| Formula | Functional | Remark | Calculated energy gap of the insulator [eV] |
|---|---|---|---|
| amorphous Hf$_{0.6}$Mg$_{0.4}$O$_{1.6}$ gate dielectric on ML MoTe$_{2}$ | dielectric-dependent PBE0 | a learned potential made the glass; this method failed its lab check | 6.238 |